Simulation summary

We ran r2SCAN meta-GGA on Al substituting for Co at the coincidence interface of B20 CoSi(001) with N-terminated TiN(111) (one solute atom per 1.15 nm², matched at 6:15 surface cells, rotated by 0°, TiN strained by 1.5% and -2.4%) (remark: not checked against measurements; an idealized interface, with no sites tried inside the TiN; r2SCAN probably overstates its magnetism; may not be fully relaxed; the host has moments that may be an artifact; the interface was relaxed in a higher electronic state) and found that its free-surface segregation energy from a substitutional site in bulk CoSi (negative if bound), solute on the CoSi fracture surface is -1.32 eV.